Computed values

Crystal, Case, Functional, Remark, Quadrupole coupling C_Q of ⁷¹Ga [MHz], Field-gradient asymmetry η
a-InGaZnO₄ at a low density of 5.24 g/cm³, "Ga atom (with a share of the trapped electrons; neighbours O at 1.90, 1.91 and 2.06 Å; nearest metal Zn at 2.42 Å; 3.3 Å from the defect) at interstitial H (charge -1; as a hydroxyl; nearest metals Ga at 2.5 Å, Ga at 2.7 Å, In at 2.7 Å, Ga at 3.3 Å and Zn at 3.3 Å)", DFT (r2SCAN), "such values missed their lab check; a learned potential made the glass; metals trap two of the electrons, and in HSE06 such forms are almost never as stable as charge +1; includes a lasting rearrangement of the glass", -35.0, 0.52
Ga₂O₃ in the amorphous phase, "Ga atom (bonded to 5 O; 3.24 Å from the defect) at an O vacancy holding one H (charge -1; as H on metal; the missing O was bonded to 4 Ga; nearest metals Ga at 1.2 Å, Ga at 1.5 Å, Ga at 3.2 Å, Ga at 3.4 Å and Ga at 3.4 Å)", DFT (r2SCAN), "such values missed their lab check; a learned potential made the glass; metals trap two of the electrons, and in HSE06 such forms are almost never as stable as charge +1", 18.8, 0.19